r2SCAN+rVV10 predicts that wurtzite Al0.67Sc0.33N with charge-compensating vacancies on 2.08% of cation sites and 2.08% of N sites (zero stress, single Al31Sc16N47 SQS, homogeneous polarization switching via the nonpolar h-BN-like phase) has a volume per cation site (TS) of 22.08 Å^3, an axial ratio c/a at the transition state of 1.289 and a calculated energy gap (at the transition state) of 1.40 eV.
r2SCAN+rVV10 gives InCl3 adsorbed at the bare (110) facet of RuAl (coverage 1.00 per nm², reacted: split into InCl (on Ru) and 2 × Cl (on Al and Ru), 2 In-Cl bonds opened) (remark: this method missed its lab check; counts from the monomer, though the vapour can be largely dimers) a reaction energy for chemisorption from the gas, with reaction at the surface (negative = exothermic) of -4.35 eV.
ωB97M-V//ωB97X-D3(BJ) gives the reaction OsO3F2⁺(g) → OsO2F2⁺(g) + O(g) (remark: not checked against measurements; the double hybrid and the other functionals disagree) an energy of dissociation at 0 K of 1.44 eV.
scalar-relativistic r2SCAN predicts that an isolated Co⁰–Os⁰ atom pair (lowest potential curve found, separated-atom asymptote set to zero) (remark: not checked against measurements; r2SCAN's free Co atom has a configuration that isn't the lowest in CCSD(T); lacks spin-orbit coupling, which matters here) has an interaction potential at an internuclear distance of 1 Å of 135.0 eV, an interaction potential at an internuclear distance of 1.1 Å of 79.19 eV, an interaction potential at an internuclear distance of 1.2 Å of 45.71 eV, an interaction potential at an internuclear distance of 1.3 Å of 25.88 eV, an interaction potential at an internuclear distance of 1.4 Å of 14.27 eV and an interaction potential at an internuclear distance of 1.5 Å of 7.371 eV.
HSE06 ΔSCF on r2SCAN geometries predicts that a Zn atom (neighbours O at 1.90, 1.97, 1.97 and 2.02 Å; nearest metal Ga at 2.97 Å) in a-InGaZnO4 (defect-free, melt-quenched sample 6) (remark: not checked against measurements; a learned potential made the glass) has a Zn 2p BE shift vs. mean Zn BE of the defect-free film of -0.53 eV.
scalar-relativistic CCSD(T) predicts that an isolated Hg⁰–Bi⁰ atom pair (lowest-energy electronic solution found, classical scattering integral over the repulsive part of the pair potential, energy as ECM) (remark: not checked against measurements) has a diffusion cross section at 100 eV of 6.33 Å² and a diffusion cross section at 300 eV of 4.26 Å².
GGA-PBEsol predicts that an isolated Al atom on H–Si(111) with one H bonded to every outermost Si atom (remark: the same calculation in r2SCAN+rVV10 missed its lab check on barriers; the adatom is only metastable, as it can react with the surface) has a minimum activation energy for surface diffusion by hopping of 0.134 eV.
ωB97X-D3(BJ) predicts that gaseous ZrEt⁺ (triplet, rearranged, cation of: ethylzirconium) has a net atomic charge of zirconium in the Hirshfeld scheme of 0.90 e and a Zr Hirshfeld spin population of 1.91.
transition-state theory on optB88-vdW//r2SCAN+rVV10 predicts that the reaction MoCl5 → MoCl4* + Cl* at a full inhibitor layer of pyridine (bound by pyridine → C5H4N* + ½ H2; 4.5 per nm²) on bare TiN(100) (1.78 nm² cell, gas at 10 Pa) (remark: not checked against measurements; each molecule is taken to wait as the bound ion; from a constrained structure, not a true saddle; its electronic state is in doubt; the adsorbed precursor is ionized, so this holds only at about one per cell; the product can fall back, so it assumes a further step that takes 1 s; the top may be a constrained point on the way into the layer; with estimated vibrations) has a lg(r_net / s⁻¹) per site, competing pathways excluded, T = 250 °C of -1.4, a lg(r_net / s⁻¹) per site, competing pathways excluded, T = 400 °C of -1.5 and a lg(r_net / s⁻¹) per site, competing pathways excluded, T = 550 °C of -1.9.
harmonic transition-state theory on rev-vdW-DF2 gives the reaction SiHF3* → SiHF2* + F* on Si-terminated Mo3Si(110) (remark: this method missed its lab check on barriers) a log10 k_fwd (s⁻¹) at 200 °C of 5.8, a log10 k_fwd (s⁻¹) at 300 °C of 7.1, a log10 k_fwd (s⁻¹) at 400 °C of 8.0, a log10 of the reverse rate constant in s⁻¹ at 300 °C, per site at unit coverages of 6.9 and a log₁₀ of the surface reaction probability per collision from the gas phase at 300 °C of -2.9.
r2SCAN+rVV10 predicts that the ligand transfer O* + BF3 → O-BF2* + F*, which hands F to a top Mo atom (originally bonded to 6 O) on clean (010) facet of α-MoO3 (surface unit cell of 1.29 nm²) (remark: not checked against measurements; a structure isn't fully relaxed; the slab may be too thin) has a reaction energy referenced to the separated reactants of 0.49 eV.
r2SCAN with semicore states predicts that an O atom (bonded to 1 In, 1 Ga and 1 Zn at 1.81 to 2.20 Å) in amorphous oxide with a metal composition of In:Ga:Zn = 2:2:1 (defect-free, melt-quenched sample 3) (remark: such values missed their lab check; a learned potential made the glass) has a C_Q(¹⁷O) of 5.47 MHz.
HSE predicts that a Si vacancy complexed with a H interstitial in zinc blende Si0.5Ge0.5 (an ordered alloy, charge -2, spin 1/2, about Cs symmetry, nucleus: Si with 4 Ge at 2.40 to 2.42 Å, 6.3 Å from the atom with the most spin, mean of 2 alike) (remark: the isotropic part lacks core polarization) has a smallest-magnitude principal value of the ²⁹Si hyperfine tensor of -9.01 MHz, a ²⁹Si principal hyperfine coupling constant (intermediate in magnitude) of -9.33 MHz and a ²⁹Si principal hyperfine coupling constant of largest magnitude of -16.1 MHz.
rev-vdW-DF2//r2SCAN+rVV10 predicts that the reaction Ru(EtCp)* + H2 → RuH* + EtCpH on methylated amorphous SiO2 (a model of SiOCH), with 2.8 Si-CH3 and 1.4 OH per nm², carrying the product of O-H* + Ru(EtCp)(dmpd) → O-Ru(EtCp)* + Hdmpd (1.45 nm² cell) (remark: not checked against measurements; from a constrained structure, not a true saddle; one patch of a glass that a learned potential made; the precursor's own reaction is doubtful; the slab may have a lower form) has an Ea from the adsorbed state of 0.79 eV and a ΔE‡ relative to the separated reactants of 0.37 eV.
transition-state theory on rev-vdW-DF2//r2SCAN+rVV10 gives the reaction [C4H7O]* + Mo(CO)6 → [C4H7O]Mo(CO)5* + CO at a full inhibitor layer of butanal (bound by butanal → C4H7O* + ½ H2; 5.9 per nm²) on bare (110) face of molybdenum (cell footprint 1.54 nm², gas pressure set to 10 Pa) (remark: not checked against measurements; from a constrained structure, not a true saddle; with estimated vibrations) an Arrhenius activation energy for reaction from the adsorbed state (250 °C) of 4.00 eV, a log10 of the surface reaction rate constant relative to the adsorbed state, k in s⁻¹, T = 250 °C of -29.5 and a log10 of the reactive sticking coefficient at 250 °C of -43.3.
transition-state theory on ωB97M-V//PBE0-D3(BJ) gives the gas-phase reaction Rh(Me-amd)3 + H2 → RhH(Me-amd)2 + HMe-amd (Me-amd: N,N'-dimethylacetamidinato) (remark: not checked against measurements; oxidative addition wasn't searched) a log10 of the pseudo-first-order rate coefficient (s⁻¹) at 200 °C under 100 Pa of the co-reactant of -6.2, a log10 of the pseudo-first-order rate coefficient (s⁻¹) at 300 °C under 100 Pa of the co-reactant of -4.4 and a log10 of the pseudo-first-order rate coefficient (s⁻¹) at 400 °C under 100 Pa of the co-reactant of -3.1.
r2SCAN+rVV10 gives polar orthorhombic (Pca21) HfO2 with Sc on 6.25% of the cation sites and compensating vacancies on 1.56% of the O sites ((111) film at 0% biaxial strain, one quasi-random Hf30Sc2O63 cell) an ECN(Sc) of 6.2, a d_mean(Sc), bond length of 2.136 Å, an ECN(Hf) of 6.7, a d_mean(Hf), bond length of 2.128 Å, an ECN(O) of 3.4 and a d_mean(O), bond length of 2.128 Å.
r2SCAN (VASP) predicts that Sb-site N at the (111) ISF in AlSb (space group F-43m) (in the q = 0 charge state) has a relaxation volume at a bulk-like site far from the fault plane of -57.3 Å^3.
optB88-vdW//rev-vdW-DF2 gives the reaction Co(iPr-amd)* → Co(CH3CH(CH3)NC(CH2)NCH(CH3)CH3)* + H* on Si-terminated CoSi2(111) (iPr-amd: N,N'-diisopropylacetamidinate) (remark: the same calculation in rev-vdW-DF2 missed its lab check) an activation barrier relative to the adsorbed reactant of 1.75 eV.
HSE06 on r2SCAN geometries predicts that an O atom (bonded to 2 In, 1 Ga and 1 Zn at 2.00 to 2.13 Å) in amorphous oxide with a metal composition of In:Ga:Zn = 4:1:1 (defect-free, melt-quenched sample 4) (remark: such values missed their lab check; a learned potential made the glass) has a C_Q(¹⁷O) of -1.92 MHz.
PBE0-D3(BJ)//ωB97X-D3(BJ) predicts that the gas-phase dissociative electron attachment e⁻ + AuMe(PMe3) → Au(PMe3) + CH3⁻ (remark: not checked against measurements) has a minimum energy thermochemically required for the reaction at 0 K of 3.26 eV.
HSE gives Tc on the Si site in 4H-SiC (k configuration on the Si sublattice, M(q = +1) = 2 μ_B, M(q = 0) = 1 μ_B) (remark: such barriers missed their lab check, and real ones can be far lower) a Marcus electron-capture barrier, q = +1 of 1.57 eV, an Eb,p (classical, CC diagram, q = 0 before capture) of 1.78 eV and a Marcus barrier for valence-band hole capture by the 0 charge state of 1.85 eV.
binary-encounter-Bethe (BEB) theory on Hartree-Fock orbitals with an ωB97M-V threshold predicts that gaseous AlCl(NMe2)2 (name: chlorobis(dimethylamido)aluminium) (remark: not checked against measurements) has a total electron ionization cross section at 70 eV of 20.9 Å², a total electron ionization cross section at 100 eV of 20.4 Å², a total electron ionization cross section at 200 eV of 16.1 Å², a total electron ionization cross section at 500 eV of 9.37 Å² and a total electron ionization cross section at 1000 eV of 5.66 Å².
rev-vdW-DF2 predicts that the dissociation of adsorbed SiI2N(CH3)2 into adsorbed N(CH3)2 and SiI2 on Si-terminated C49 TiSi2(021) (lattice parameters a < c < b) (remark: the saddle has no imaginary mode on a rigid slab; further bonds break past the saddle) has a stretched N-Si bond length in the TS geometry (bond breaking) of 3.07 Å, a Bader charge on the adsorbate in the transition state (net) of -1.14 e and a ZPE difference between transition state and initial state of -0.04 eV.